{"formula": "a single Co adatom on one layer of pseudomorphic Ru on Pt(111)", "xc": "transition-state theory on r2SCAN+rVV10 with PBEsol's prefactor", "remark": "not checked against measurements; the slab's magnetism may be an artefact; the added element's arrangement is assumed; only a scale, as the barrier is under 3 kT", "k_hop per path along the easiest direction (T = 250 °C) [s⁻¹]": 2.6e+11, "k_hop per path along the easiest direction (T = 400 °C) [s⁻¹]": 4.8e+11}
{"formula": "HfO₂ (amorphous, 6.7 surface OH per nm²)", "case": "surface Hf atom (bonded to 6 O, and to N of the adsorbate; 3.2 Å below the adsorbate-free surface's top heavy atom) beside intact adsorbed tBuNH2, coverage 0.84 per nm²", "xc": "PBEsol ΔSCF on r2SCAN+rVV10 geometries", "remark": "its lab check passed, but had no case like this; one small patch, and a learned potential made the glass; its calibration, in a metal, may not carry over; less sure for a transition metal in a compound", "EB(Hf 4f7/2) (adsorbate-free surface E_vac = 0, calibrated to one experimental line) [eV]": 20.37}
{"formula": "NiSi2", "sg": "Fm-3m", "case": "added Al atom, having taken the site of one Si, which it pushed off", "xc": "RPBE", "remark": "not checked against measurements; a lower pair with a displaced host atom isn't counted; the real crystal may never be dilute in its defects", "ΔEf relative to the most stable Al site (Ni-rich limit set by E_f = 0 for a native defect) [eV]": 3.66, "ΔEf relative to the most stable Al site (Si-rich limit set by E_f = 0 for a native defect) [eV]": 3.00, "E_f − E_f,min for Al sites at mid-range chemical potentials [eV]": 3.33}
{"formula": "monoclinic ZrO₂", "sg": "No. 14", "case": "Ga on the Zr site paired with an O monovacancy, charge +2, spin 1/2, on the O site with 3 Zr at a mean 2.09 Å, about C1 symmetry, nucleus: O with 1 Ga at 1.97 Å and 2 Zr at 2.18 to 2.68 Å, with the most spin", "xc": "HSE06", "¹⁷O isotropic hyperfine coupling constant [MHz]": -53.4, "electron–nuclear dipolar coupling constant T for ¹⁷O (A∥ = A_iso + 2T) [MHz]": -127, "¹⁷O quadrupole coupling constant [MHz]": -12.8, "EFG asymmetry (Vxx − Vyy)/Vzz": 0.32, "∫(ρ↑ − ρ↓) dV over the atom's Voronoi cell [electrons]": 0.846, "PAW-sphere s spin population of the atom [electrons]": 0.013}
{"formula": "H/Si(111) (H-capped everywhere but the reacting site)", "case": "band of the Si-H stretch of SiH bonded to three Si (one mode per cell) at the reacting site after the step BH3(g) → BH2* + H* (at two neighbouring top atoms (bare Si and bare Si)), 1.2 nm² cell", "xc": "r2SCAN+rVV10", "remark": "not checked against measurements; the product may have lower forms", "IR intensity per cell with the field normal to the surface [km/mol]": 11}
{"formula": "gaseous Ni(NH2)", "case": "name: amidonickel", "xc": "binary-encounter-Bethe (BEB) theory on Hartree-Fock orbitals with an ωB97M-V threshold", "remark": "not checked against measurements; Hartree-Fock's electronic state differs from DFT's, so it's rougher", "σ_ion (total, electron impact, 8 eV) [Å²]": 0.0945, "σ_ion (total, electron impact, 10 eV) [Å²]": 0.533, "σ_ion (total, electron impact, 12 eV) [Å²]": 1.13, "σ_ion (total, electron impact, 15 eV) [Å²]": 1.94}
{"formula": "h-BN", "sg": "P63/mmc", "case": "Be on B's site next to C on B's site, at the measured lattice, charge -1, spin 1/2, about Cs symmetry, nucleus: Be with 3 N at 1.55 to 1.56 Å, part of the defect, 2.53 Å from the atom with the most spin", "xc": "r2SCAN on HSE06 geometries", "⁹Be isotropic hyperfine interaction constant a [MHz]": -0.21, "dipolar hyperfine coupling constant T of ⁹Be (A∥ = a_iso + 2T) [MHz]": -0.22, "quadrupole interaction constant eQV_zz/h for ⁹Be [MHz]": 2.28, "∫(ρ↑ − ρ↓) dV over the atom's Voronoi cell [electrons]": 0.012}
{"formula": "amorphous oxide with a metal composition of In:Ga:Zn = 2:3:1", "case": "Ga atom (bonded to 5 O at 1.89 to 2.06 Å), defect-free, quenched sample 8", "xc": "r2SCAN with semicore states", "remark": "such values missed their lab check; a learned potential made the glass; the sign means little, as η is near 1", "⁷¹Ga QCC (C_Q) [MHz]": -7.8}
{"formula": "amorphous oxide with a metal composition of In:Ga:Zn = 10:1:1", "case": "O atom (bonded to 2 In and 1 Ga; 3.65 Å from the defect) at interstitial H (charge +1; as a hydroxyl; nearest metals In at 2.7 Å, In at 2.7 Å, In at 2.7 Å, In at 3.2 Å and In at 3.2 Å)", "xc": "LAK on r2SCAN geometries", "remark": "such values missed their lab check; a learned potential made the glass; the structure isn't a minimum in HSE06", "nuclear quadrupole coupling constant C_Q of ¹⁷O [MHz]": 3.62}
{"formula": "cubic In₂O₃", "case": "Ba on the In site, S6-symmetric In site, charge -1, no free-carrier scattering, 1e20 defects/cm³", "xc": "HSE06 (partly with r2SCAN force constants) + T-matrix and Boltzmann transport", "remark": "the same calculation in r2SCAN missed its lab check on dopants that give free carriers; the defect's scattering is probably a little low; rough, as an atom is too loosely held to be harmonic", "mean defect scattering rate of 0.5 THz phonons [ns⁻¹]": 0.040, "mean defect scattering rate of 1 THz phonons [ns⁻¹]": 87, "mean defect scattering rate of 1.5 THz phonons [ns⁻¹]": 5.8, "mean defect scattering rate of 2 THz phonons [ns⁻¹]": 19, "mean defect scattering rate of 3 THz phonons [ns⁻¹]": 73, "mean defect scattering rate of 4 THz phonons [ns⁻¹]": 62}
{"formula": "amorphous oxide with a metal composition of In:Ga:Zn = 5:1:3", "case": "O atom (bonded to 3 In and 1 Zn at 2.04 to 2.26 Å), defect-free, quenched sample 5", "xc": "LAK on r2SCAN geometries", "remark": "such values missed their lab check; a learned potential made the glass", "nuclear quadrupole coupling constant C_Q of ¹⁷O [MHz]": 1.44}
{"formula": "hydroxylated h-La₂O₃(0001) (10.0 OH nm⁻²)", "case": "band of the bend of OH bonded to Hf and La (mixed with the bend of OH bonded to three La; one mode per cell) at the reacting site after the step O-H* + O-HfCl3* → (O)2HfCl2* + HCl (earlier: HfCl4 binds at O-H and loses Cl as HCl), 1.2 nm² cell", "xc": "PBEsol", "remark": "such values missed their lab check in r2SCAN+rVV10; one of several forms of this termination; the product may have lower forms", "harm. freq. [cm-1]": 684}